Ag12AlSn3 (space group P4/mmm); r²SCAN; absorption cross section per unit volume of a small sphere in water from 400 to 700 nm 21 μm²/μm³; absorption cross section per unit volume of a small sphere in water from 700 to 1350 nm 1.8 μm²/μm³
BaPd2InSb (space group P4/nmm); r2SCAN+rVV10; absorption cross section per unit volume of a small sphere in water from 400 to 700 nm 28 μm²/μm³; absorption cross section per unit volume of a small sphere in water from 700 to 1350 nm 4.9 μm²/μm³